Relaxed structures from a DFT study of the ligand transfer O* + SOBr2 → O-SOBr* + Br*, which hands Br to a top Zn atom (originally bonded to 3 O) on bare wurtzite ZnO(10-10)

They can include metastable forms and reference structures, such as a clean host or a free molecule. Learned potentials proposed many of the starting structures, and made any amorphous part.

A slab (Br2O65SZn64), relaxed in r2SCAN+rVV10 with the first 64 atoms held:
132
Lattice="12.232 0 0 -5.4269 10.9622 0 0 0 27.5" pbc="T T F"
O 2.527 0.332 6
O 8.643 0.332 6
O 4.228 3.072 6
O 10.344 3.072 6
O -0.187 5.813 6
O 5.929 5.813 6
O 1.514 8.554 6
O 7.63 8.554 6
Zn 0.992 1.289 6.344
Zn 7.108 1.289 6.344
Zn 2.693 4.03 6.344
Zn 8.809 4.03 6.344
Zn -1.722 6.77 6.344
Zn 4.394 6.77 6.344
Zn -0.02 9.511 6.344
Zn 6.096 9.511 6.344
Zn 3.892 1.382 6.815
Zn 10.008 1.382 6.815
Zn -0.522 4.123 6.815
Zn 5.593 4.123 6.815
Zn 1.179 6.863 6.815
Zn 7.295 6.863 6.815
Zn -3.236 9.604 6.815
Zn 2.88 9.604 6.815
O 5.562 0.35 6.964
O 11.678 0.35 6.964
O 1.147 3.091 6.964
O 7.263 3.091 6.964
O 2.848 5.832 6.964
O 8.964 5.832 6.964
O -1.566 8.572 6.964
O 4.55 8.572 6.964
O 3.349 1.715 8.765
O 9.465 1.715 8.765
O -1.066 4.455 8.765
O 5.05 4.455 8.765
O 0.635 7.196 8.765
O 6.751 7.196 8.765
O -3.779 9.936 8.765
O 2.336 9.936 8.765
Zn 6.102 0.01 8.878
Zn 12.218 0.01 8.878
Zn 1.687 2.75 8.878
Zn 7.803 2.75 8.878
Zn 3.389 5.491 8.878
Zn 9.505 5.491 8.878
Zn -1.026 8.231 8.878
Zn 5.09 8.231 8.878
Zn 3.021 0.02 9.675
Zn 9.136 0.02 9.675
Zn 4.722 2.76 9.675
Zn 10.838 2.76 9.675
Zn 0.307 5.501 9.675
Zn 6.423 5.501 9.675
Zn 2.008 8.242 9.675
Zn 8.124 8.242 9.675
O 0.285 1.722 9.758
O 6.401 1.722 9.758
O 1.986 4.463 9.758
O 8.102 4.463 9.758
O -2.428 7.203 9.758
O 3.688 7.203 9.758
O -0.727 9.944 9.758
O 5.389 9.944 9.758
O 10.321 3.079 11.547
O -0.242 5.832 11.545
O 2.521 0.321 11.575
O 8.63 0.386 11.588
Zn 0.836 1.362 11.635
Zn 6.935 1.406 11.638
O 4.241 3.085 11.571
Zn 2.548 4.102 11.608
Zn 8.669 4.123 11.615
O 5.879 5.839 11.55
Zn -1.907 6.873 11.631
Zn 4.205 6.878 11.623
O 7.602 8.542 11.58
O 1.468 8.558 11.58
Zn -0.209 9.611 11.649
Zn 5.948 9.624 11.614
Zn -0.464 4.086 12.417
Zn 2.841 9.635 12.441
O 11.683 0.335 12.55
Zn 3.912 1.379 12.466
Zn 10.049 1.409 12.512
O 1.19 3.057 12.514
Zn 5.616 4.155 12.49
O 2.794 5.843 12.463
O 8.919 5.827 12.544
Zn 7.239 6.84 12.508
Zn 1.105 6.853 12.501
O 4.519 8.602 12.479
Zn -3.225 9.572 12.468
O 5.588 0.338 12.567
O 7.29 3.113 12.575
O -1.552 8.537 12.594
O -1.072 4.443 14.222
O 5.018 4.477 14.333
Zn 3.229 5.392 14.322
Zn -2.592 5.591 14.343
Zn 5.108 8.395 14.343
O 3.364 1.719 14.368
O 9.521 1.797 14.434
Zn 7.782 2.665 14.422
O 6.712 7.191 14.402
O -3.788 9.912 14.372
O 2.374 9.888 14.408
Zn 12.21 0.028 14.501
Zn 1.664 2.748 14.481
O 0.676 7.127 14.465
Zn 0.679 10.947 14.526
Zn -0.988 8.212 14.561
Zn 4.877 2.709 15.027
Zn 2.274 8.048 14.975
Zn -3.972 8.117 15.011
Zn -2.25 10.883 14.981
Zn 3.86 10.959 15.027
O 3.884 7.077 15.163
O 0.321 1.695 15.286
O 6.419 1.713 15.297
Zn -1.196 2.779 15.282
O 1.968 4.437 15.293
Zn 0.326 5.353 15.313
O -2.416 7.175 15.342
O -0.707 9.926 15.329
O 5.392 9.965 15.332
O 8.296 4.403 15.517
Zn 5.626 5.964 15.456
S 8.424 4.315 17.04
Br -0.91 4.372 17.299
O 8.327 2.945 17.468
Br 5.887 5.196 17.65

A slab (Br2O65SZn64), relaxed in r2SCAN+rVV10 with the first 64 atoms held:
132
Lattice="12.232 0 0 -5.4269 10.9622 0 0 0 27.5" pbc="T T F"
O 2.527 0.332 6
O 8.643 0.332 6
O 4.228 3.072 6
O 10.344 3.072 6
O -0.187 5.813 6
O 5.929 5.813 6
O 1.514 8.554 6
O 7.63 8.554 6
Zn 0.992 1.289 6.344
Zn 7.108 1.289 6.344
Zn 2.693 4.03 6.344
Zn 8.809 4.03 6.344
Zn -1.722 6.77 6.344
Zn 4.394 6.77 6.344
Zn -0.02 9.511 6.344
Zn 6.096 9.511 6.344
Zn 3.892 1.382 6.815
Zn 10.008 1.382 6.815
Zn -0.522 4.123 6.815
Zn 5.593 4.123 6.815
Zn 1.179 6.863 6.815
Zn 7.295 6.863 6.815
Zn -3.236 9.604 6.815
Zn 2.88 9.604 6.815
O 5.562 0.35 6.964
O 11.678 0.35 6.964
O 1.147 3.091 6.964
O 7.263 3.091 6.964
O 2.848 5.832 6.964
O 8.964 5.832 6.964
O -1.566 8.572 6.964
O 4.55 8.572 6.964
O 3.349 1.715 8.765
O 9.465 1.715 8.765
O -1.066 4.455 8.765
O 5.05 4.455 8.765
O 0.635 7.196 8.765
O 6.751 7.196 8.765
O -3.779 9.936 8.765
O 2.336 9.936 8.765
Zn 6.102 0.01 8.878
Zn 12.218 0.01 8.878
Zn 1.687 2.75 8.878
Zn 7.803 2.75 8.878
Zn 3.389 5.491 8.878
Zn 9.505 5.491 8.878
Zn -1.026 8.231 8.878
Zn 5.09 8.231 8.878
Zn 3.021 0.02 9.675
Zn 9.136 0.02 9.675
Zn 4.722 2.76 9.675
Zn 10.838 2.76 9.675
Zn 0.307 5.501 9.675
Zn 6.423 5.501 9.675
Zn 2.008 8.242 9.675
Zn 8.124 8.242 9.675
O 0.285 1.722 9.758
O 6.401 1.722 9.758
O 1.986 4.463 9.758
O 8.102 4.463 9.758
O -2.428 7.203 9.758
O 3.688 7.203 9.758
O -0.727 9.944 9.758
O 5.389 9.944 9.758
O 7.592 8.586 11.547
O 2.5 0.306 11.597
O 8.595 0.368 11.558
Zn 0.847 1.391 11.615
O 4.241 3.075 11.599
O 10.336 3.115 11.579
Zn 2.553 4.109 11.639
Zn 8.637 4.127 11.629
O -0.205 5.819 11.551
O 5.917 5.811 11.551
Zn 4.241 6.838 11.609
Zn -1.859 6.865 11.607
O 1.444 8.555 11.556
Zn -0.219 9.616 11.635
Zn 5.914 9.608 11.625
Zn 6.912 1.418 11.65
Zn 9.981 1.408 12.444
Zn 1.22 6.813 12.443
Zn 7.315 6.868 12.441
Zn 2.814 9.622 12.428
O 11.658 0.367 12.498
Zn 3.894 1.36 12.484
O 1.167 3.067 12.544
Zn -0.474 4.133 12.492
Zn 5.621 4.151 12.538
O 2.887 5.805 12.544
O 8.996 5.843 12.534
O -1.617 8.561 12.549
O 4.48 8.588 12.453
Zn -3.302 9.575 12.549
O 5.572 0.328 12.566
O 7.288 3.092 12.581
O 6.695 7.195 14.23
O 0.595 7.16 14.287
Zn 4.936 8.095 14.303
Zn 0.029 0.141 14.365
O 3.349 1.662 14.405
O 9.484 1.67 14.397
O -1.038 4.514 14.391
O 5.113 4.506 14.449
Zn 9.445 5.377 14.37
Zn -0.95 8.306 14.361
O 2.389 9.936 14.384
Zn 6.139 0.039 14.516
Zn 1.693 2.753 14.497
Zn 7.793 2.76 14.545
Zn 3.389 5.482 14.515
O -3.808 9.882 14.484
Zn -1.246 2.715 14.99
Zn 4.862 2.695 15.001
Zn 2.061 8.14 15.027
Zn 4.004 10.793 14.951
Zn -2.247 10.823 15.079
O 5.584 9.795 15.163
O 0.288 1.737 15.322
O 6.408 1.726 15.331
O 2.022 4.43 15.274
O 8.133 4.465 15.332
Zn 0.456 5.45 15.304
Zn 6.578 5.546 15.294
O 3.628 7.205 15.315
O -0.652 9.905 15.299
Zn 7.285 8.622 15.447
O -2.326 7.139 15.468
S -2.368 7.238 16.999
Br 6.796 7.149 17.321
O -2.386 8.624 17.396
Br 0.095 6.506 17.486

A slab (Br2O65SZn64), relaxed in r2SCAN+rVV10 with the first 64 atoms held:
132
Lattice="12.232 0 0 -5.4269 10.9622 0 0 0 27.5" pbc="T T F"
O 2.527 0.332 6
O 8.643 0.332 6
O 4.228 3.072 6
O 10.344 3.072 6
O -0.187 5.813 6
O 5.929 5.813 6
O 1.514 8.554 6
O 7.63 8.554 6
Zn 0.992 1.289 6.344
Zn 7.108 1.289 6.344
Zn 2.693 4.03 6.344
Zn 8.809 4.03 6.344
Zn -1.722 6.77 6.344
Zn 4.394 6.77 6.344
Zn -0.02 9.511 6.344
Zn 6.096 9.511 6.344
Zn 3.892 1.382 6.815
Zn 10.008 1.382 6.815
Zn -0.522 4.123 6.815
Zn 5.593 4.123 6.815
Zn 1.179 6.863 6.815
Zn 7.295 6.863 6.815
Zn -3.236 9.604 6.815
Zn 2.88 9.604 6.815
O 5.562 0.35 6.964
O 11.678 0.35 6.964
O 1.147 3.091 6.964
O 7.263 3.091 6.964
O 2.848 5.832 6.964
O 8.964 5.832 6.964
O -1.566 8.572 6.964
O 4.55 8.572 6.964
O 3.349 1.715 8.765
O 9.465 1.715 8.765
O -1.066 4.455 8.765
O 5.05 4.455 8.765
O 0.635 7.196 8.765
O 6.751 7.196 8.765
O -3.779 9.936 8.765
O 2.336 9.936 8.765
Zn 6.102 0.01 8.878
Zn 12.218 0.01 8.878
Zn 1.687 2.75 8.878
Zn 7.803 2.75 8.878
Zn 3.389 5.491 8.878
Zn 9.505 5.491 8.878
Zn -1.026 8.231 8.878
Zn 5.09 8.231 8.878
Zn 3.021 0.02 9.675
Zn 9.136 0.02 9.675
Zn 4.722 2.76 9.675
Zn 10.838 2.76 9.675
Zn 0.307 5.501 9.675
Zn 6.423 5.501 9.675
Zn 2.008 8.242 9.675
Zn 8.124 8.242 9.675
O 0.285 1.722 9.758
O 6.401 1.722 9.758
O 1.986 4.463 9.758
O 8.102 4.463 9.758
O -2.428 7.203 9.758
O 3.688 7.203 9.758
O -0.727 9.944 9.758
O 5.389 9.944 9.758
O 10.299 3.112 11.544
O -0.206 5.826 11.546
O 7.581 8.58 11.55
O 2.518 0.313 11.568
O 8.614 0.368 11.579
Zn 0.856 1.377 11.609
Zn 6.927 1.405 11.65
O 4.232 3.074 11.576
Zn 2.553 4.125 11.636
Zn 8.627 4.143 11.631
O 5.926 5.839 11.582
Zn -1.874 6.843 11.616
Zn 4.223 6.842 11.614
O 1.459 8.537 11.587
Zn -0.206 9.605 11.637
Zn 5.909 9.623 11.623
Zn -0.464 4.081 12.418
Zn 2.833 9.62 12.442
O 11.633 0.386 12.46
Zn 3.898 1.36 12.472
Zn 9.978 1.451 12.499
O 1.193 3.056 12.518
Zn 5.623 4.121 12.468
O 2.86 5.823 12.548
O 8.941 5.866 12.547
Zn 1.171 6.811 12.509
Zn 7.286 6.921 12.514
O 4.505 8.575 12.48
Zn -3.255 9.565 12.483
O 5.578 0.324 12.567
O 7.295 3.084 12.593
O -1.579 8.528 12.571
O -1.056 4.473 14.221
Zn 0.004 0.197 14.318
Zn 9.472 5.322 14.345
Zn 4.949 8.141 14.345
O -3.815 9.962 14.32
O 3.35 1.695 14.374
O 5.065 4.475 14.371
O 0.592 7.112 14.43
O 6.741 7.238 14.41
Zn -0.954 8.289 14.415
O 2.399 9.931 14.408
Zn 6.123 0.018 14.526
O 9.544 1.714 14.463
Zn 1.677 2.767 14.488
Zn 3.363 5.487 14.501
Zn 7.832 2.723 14.56
Zn 4.876 2.668 14.982
Zn 6.591 5.436 15.01
Zn 2.098 8.124 15.027
Zn 4.006 10.836 14.973
Zn -2.297 10.86 15.037
O 5.589 9.823 15.163
O 0.293 1.749 15.295
O 6.422 1.714 15.33
Zn -1.256 2.816 15.312
O 2.027 4.439 15.291
O 8.127 4.464 15.341
Zn 0.382 5.319 15.281
O 3.666 7.189 15.332
O -0.711 9.929 15.295
O -2.282 7.056 15.515
Zn 7.359 8.761 15.457
S -2.125 7.001 17.036
Br -0.931 4.355 17.297
O -0.917 7.67 17.44
Br -3.995 8.958 17.619

A slab (Br2O65SZn64), relaxed in r2SCAN+rVV10 with the first 64 atoms held:
132
Lattice="12.232 0 0 -5.4269 10.9622 0 0 0 27.5" pbc="T T F"
O 2.527 0.332 6
O 8.643 0.332 6
O 4.228 3.072 6
O 10.344 3.072 6
O -0.187 5.813 6
O 5.929 5.813 6
O 1.514 8.554 6
O 7.63 8.554 6
Zn 0.992 1.289 6.344
Zn 7.108 1.289 6.344
Zn 2.693 4.03 6.344
Zn 8.809 4.03 6.344
Zn -1.722 6.77 6.344
Zn 4.394 6.77 6.344
Zn -0.02 9.511 6.344
Zn 6.096 9.511 6.344
Zn 3.892 1.382 6.815
Zn 10.008 1.382 6.815
Zn -0.522 4.123 6.815
Zn 5.593 4.123 6.815
Zn 1.179 6.863 6.815
Zn 7.295 6.863 6.815
Zn -3.236 9.604 6.815
Zn 2.88 9.604 6.815
O 5.562 0.35 6.964
O 11.678 0.35 6.964
O 1.147 3.091 6.964
O 7.263 3.091 6.964
O 2.848 5.832 6.964
O 8.964 5.832 6.964
O -1.566 8.572 6.964
O 4.55 8.572 6.964
O 3.349 1.715 8.765
O 9.465 1.715 8.765
O -1.066 4.455 8.765
O 5.05 4.455 8.765
O 0.635 7.196 8.765
O 6.751 7.196 8.765
O -3.779 9.936 8.765
O 2.336 9.936 8.765
Zn 6.102 0.01 8.878
Zn 12.218 0.01 8.878
Zn 1.687 2.75 8.878
Zn 7.803 2.75 8.878
Zn 3.389 5.491 8.878
Zn 9.505 5.491 8.878
Zn -1.026 8.231 8.878
Zn 5.09 8.231 8.878
Zn 3.021 0.02 9.675
Zn 9.136 0.02 9.675
Zn 4.722 2.76 9.675
Zn 10.838 2.76 9.675
Zn 0.307 5.501 9.675
Zn 6.423 5.501 9.675
Zn 2.008 8.242 9.675
Zn 8.124 8.242 9.675
O 0.285 1.722 9.758
O 6.401 1.722 9.758
O 1.986 4.463 9.758
O 8.102 4.463 9.758
O -2.428 7.203 9.758
O 3.688 7.203 9.758
O -0.727 9.944 9.758
O 5.389 9.944 9.758
O 5.905 5.82 11.546
O 7.575 8.571 11.544
O 2.479 0.335 11.58
O 8.614 0.321 11.58
Zn 0.802 1.389 11.65
Zn 6.959 1.403 11.614
O 4.215 3.127 11.588
O 10.339 3.06 11.575
Zn 2.521 4.146 11.638
Zn 8.653 4.101 11.635
O -0.175 5.826 11.572
Zn -1.867 6.842 11.608
Zn 4.253 6.865 11.617
O 1.467 8.579 11.552
Zn -0.208 9.618 11.622
Zn 5.91 9.614 11.63
Zn 3.854 1.414 12.44
Zn 7.354 6.825 12.416
O 5.532 0.38 12.479
Zn 10.021 1.35 12.468
Zn -0.503 4.12 12.467
Zn 5.632 4.152 12.512
O 9.008 5.795 12.514
Zn 1.202 6.895 12.49
O -1.621 8.583 12.461
O 4.504 8.569 12.546
Zn -3.31 9.593 12.5
Zn 2.824 9.583 12.51
O 11.693 0.315 12.595
O 1.172 3.079 12.566
O 7.266 3.076 12.551
O 2.876 5.854 12.575
O 6.745 7.183 14.222
Zn 6.119 0.173 14.343
O 0.606 7.217 14.335
Zn -1.183 8.132 14.32
Zn 5.227 8.333 14.342
O 3.385 1.667 14.407
O 9.457 1.691 14.372
O -1.055 4.459 14.368
O 5.102 4.54 14.433
Zn 3.361 5.407 14.425
O 2.298 9.931 14.403
Zn 1.69 2.726 14.525
Zn 7.797 2.769 14.501
Zn 9.478 5.488 14.482
O -3.738 9.867 14.465
Zn -5.403 10.952 14.561
Zn -1.238 2.66 14.982
Zn 4.875 2.738 15.023
Zn 0.455 5.45 15.03
Zn -2.141 10.79 14.973
Zn 3.844 10.86 15.014
O -0.532 9.817 15.161
O 0.305 1.703 15.329
O 6.404 1.744 15.331
O 8.137 4.434 15.289
O 1.999 4.455 15.296
Zn 6.618 5.519 15.281
O -2.444 7.176 15.292
Zn 8.145 8.092 15.312
O 5.4 9.917 15.343
O 3.883 7.145 15.517
Zn 1.212 8.705 15.458
S 4.012 7.058 17.04
Br 6.91 7.114 17.298
O 3.913 5.689 17.472
Br 1.478 7.955 17.657

A slab (Br2O65SZn64), relaxed in r2SCAN+rVV10 with the first 64 atoms held:
132
Lattice="12.232 0 0 -5.4269 10.9622 0 0 0 27.5" pbc="T T F"
O 2.527 0.332 6
O 8.643 0.332 6
O 4.228 3.072 6
O 10.344 3.072 6
O -0.187 5.813 6
O 5.929 5.813 6
O 1.514 8.554 6
O 7.63 8.554 6
Zn 0.992 1.289 6.344
Zn 7.108 1.289 6.344
Zn 2.693 4.03 6.344
Zn 8.809 4.03 6.344
Zn -1.722 6.77 6.344
Zn 4.394 6.77 6.344
Zn -0.02 9.511 6.344
Zn 6.096 9.511 6.344
Zn 3.892 1.382 6.815
Zn 10.008 1.382 6.815
Zn -0.522 4.123 6.815
Zn 5.593 4.123 6.815
Zn 1.179 6.863 6.815
Zn 7.295 6.863 6.815
Zn -3.236 9.604 6.815
Zn 2.88 9.604 6.815
O 5.562 0.35 6.964
O 11.678 0.35 6.964
O 1.147 3.091 6.964
O 7.263 3.091 6.964
O 2.848 5.832 6.964
O 8.964 5.832 6.964
O -1.566 8.572 6.964
O 4.55 8.572 6.964
O 3.349 1.715 8.765
O 9.465 1.715 8.765
O -1.066 4.455 8.765
O 5.05 4.455 8.765
O 0.635 7.196 8.765
O 6.751 7.196 8.765
O -3.779 9.936 8.765
O 2.336 9.936 8.765
Zn 6.102 0.01 8.878
Zn 12.218 0.01 8.878
Zn 1.687 2.75 8.878
Zn 7.803 2.75 8.878
Zn 3.389 5.491 8.878
Zn 9.505 5.491 8.878
Zn -1.026 8.231 8.878
Zn 5.09 8.231 8.878
Zn 3.021 0.02 9.675
Zn 9.136 0.02 9.675
Zn 4.722 2.76 9.675
Zn 10.838 2.76 9.675
Zn 0.307 5.501 9.675
Zn 6.423 5.501 9.675
Zn 2.008 8.242 9.675
Zn 8.124 8.242 9.675
O 0.285 1.722 9.758
O 6.401 1.722 9.758
O 1.986 4.463 9.758
O 8.102 4.463 9.758
O -2.428 7.203 9.758
O 3.688 7.203 9.758
O -0.727 9.944 9.758
O 5.389 9.944 9.758
O 2.482 0.37 11.542
O 8.569 0.351 11.556
Zn 0.804 1.398 11.628
Zn 6.891 1.389 11.639
O 4.21 3.04 11.6
O 10.316 3.129 11.568
Zn 2.55 4.124 11.616
O 5.955 5.825 11.596
O -0.202 5.85 11.567
Zn -1.905 6.848 11.622
Zn 4.267 6.858 11.635
O 1.504 8.555 11.552
O 7.616 8.556 11.553
Zn -0.151 9.595 11.601
Zn 5.945 9.586 11.613
Zn 8.607 4.134 11.651
Zn 9.942 1.426 12.424
Zn -3.219 9.614 12.442
Zn 2.924 9.565 12.42
O 11.598 0.376 12.455
O 1.131 3.109 12.504
Zn 5.595 4.118 12.475
Zn -0.537 4.176 12.503
O 2.895 5.803 12.533
Zn 1.236 6.836 12.473
Zn 7.339 6.895 12.545
O -1.546 8.584 12.497
O 4.585 8.554 12.55
O 5.501 0.321 12.579
Zn 3.812 1.352 12.553
O 7.258 3.052 12.59
O 8.981 5.807 12.569
O -3.825 9.983 14.227
O 0.693 7.243 14.33
Zn -1.071 8.021 14.288
O 2.331 9.941 14.286
Zn 6.658 10.878 14.306
Zn 6.184 0.074 14.374
O 9.514 1.747 14.389
Zn 1.704 2.919 14.386
O 5.053 4.447 14.393
O -1.01 4.451 14.444
O 6.819 7.265 14.448
O 3.315 1.678 14.483
Zn 7.796 2.746 14.549
Zn 3.365 5.513 14.499
Zn 9.487 5.455 14.538
Zn 5.106 8.225 14.512
Zn -1.099 2.614 14.97
Zn 4.863 2.658 15.029
Zn 6.58 5.46 15.004
Zn 3.832 10.897 14.973
O 0.475 1.595 15.187
O -2.469 7.215 15.192
Zn 2.199 8.183 15.166
O 8.089 4.439 15.342
O 1.972 4.512 15.323
Zn 0.402 5.546 15.332
O 3.747 7.179 15.311
Zn -3.96 8.349 15.291
O 5.367 9.945 15.317
O 6.399 1.656 15.358
Zn 2.211 0.416 15.478
O -0.475 9.598 15.692
O 1.547 9.137 16.956
S 0.08 9.227 17.043
Br -3.514 9.921 17.345
Br -0.335 6.721 17.445
